Q: What does r2SCAN give for KCuAsO4 in Cc (metal: K)?
A: The lower limit of the electrochemical stability window vs. K is 2.75 V, the Q_red (first step, K uptake) is 39 mAh/g, the oxidative stability limit versus potassium is 3.66 V and the theoretical K capacity of the first oxidation plateau is 55 mAh/g.

Task: estimate the r2SCAN+U result for Cs2KMnO4 in P21/m (metal: K).
Answer: lower limit of the electrochemical stability window vs. K 0.41 V, Q_red (first step, K uptake) 89 mAh/g, oxidative stability limit versus potassium 2.57 V and theoretical K capacity of the first oxidation plateau 63 mAh/g

Task: estimate the r2SCAN result for K4Cu2Sb3Te8 in P-3m1 (metal: K).
Answer: lower limit of the electrochemical stability window vs. K 1.98 V, Q_red (first step, K uptake) 48 mAh/g, oxidative stability limit versus potassium 2.12 V and theoretical K capacity of the first oxidation plateau 14 mAh/g